| Crystal | Symmetry | Functional | Result |
|---|---|---|---|
| Nb6C5H | C2/m | DFT (r2SCAN) | energy of formation -0.65 eV/atom |
| SrPd4Cu5Zn4 | I4/mcm | DFT (r2SCAN) | shear modulus 39 GPa; Young's modulus 105 GPa |
| tetragonal W₂Tc₅Ge₂ | I4/mmm, #139 | r2SCAN with the coupling to phonons | Sommerfeld coefficient γ in r2SCAN 21.10 mJ/(mol K²) |
| trigonal Li₄Cu₃Ge₂C₆ | P321, #150 | r2SCAN, harmonic | lowest optical phonon at Γ (negative if imaginary) by r2SCAN 17 cm⁻¹; highest phonon at Γ without the LO shift by r2SCAN 1591 cm⁻¹; lowest phonon among the waves that double the cell (negative if imaginary) by r2SCAN 7 cm⁻¹; most imaginary phonon (negative, or 0 if there is none) by r2SCAN 0 cm⁻¹; top of the phonon spectrum by r2SCAN 1621 cm⁻¹; mean phonon frequency by r2SCAN 494 cm⁻¹ |
| hexagonal Mo₂SiAs(0001) surface | P-6m2, #187 | DFT (PBEsol) | work function 5.15 eV |
| monoclinic Mo₄C₃(201) surface | C2/m, #12 | DFT-LDA | work function 4.47 eV |
| Zr8C3O2 | C2/m | DFT (r2SCAN) | plasma energy in r2SCAN 2.48 eV; resistivity at 300 K of a square wire 8 nm wide in r2SCAN 76.0 μΩ cm; phonon-limited resistivity at 77 K by Ziman's formula in r2SCAN 10.75 μΩ cm; Drude lifetime of the electrons at 300 K in r2SCAN 8.8 fs; rise of the phonon-limited resistivity with temperature at 300 K 0.399 % per K; ratio of the highest to the lowest resistivity by direction in r2SCAN 2.39 |
| trigonal Zr₄Mo₄Ge₃C₅ | P-3m1, #164 | DFT (PBEsol) | calculated band gap 0.00 eV |
| cubic CaSc₃O₃N | Pm-3m, #221 | DFT (r2SCAN) | shear modulus 127 GPa; Young's modulus 308 GPa |
| monoclinic Na₁₂Si₃N₈ | C2, #5 | DFT (r2SCAN) | volume 13.9 Å³/atom |
| GaAlI4 | Pnna | hybrid DFT (HSE06) | calculated band gap 3.88 eV |
| monoclinic K₅Re(CN)₆ | C2/m, #12 | r2SCAN+rVV10 | bulk modulus 35 GPa |